Simulation summary

Cs2Pd2PtSe4 in #69 by DFT (PBEsol) => theoretical E_gap 1.03 eV
spinel Ge3N4 by HSE06@PBE => theoretical largest spacing between adjacent energy levels near the Fermi level 3.332 eV, theoretical energy separation between the highest filled and lowest empty states 3.332 eV
GeSi2N4 in P21/m, (010) surface, 7.5 Å film by DFT-LDA => conduction band minimum below the vacuum level 5.17 eV
Cd3ZnSe4 in #8, (010) slab, film 4.2 angstroms in thickness by rSCAN => conduction band minimum below the vacuum level 3.59 eV